Calculated properties

According to r2SCAN, LaV2Ag (space group Cmmm, #65) has a heat of formation of 0.1 eV atom⁻¹.
According to r2SCAN, Ti5Co2NiC5 (space group P4/mmm, #123) has a heat of formation of -0.7 eV atom⁻¹.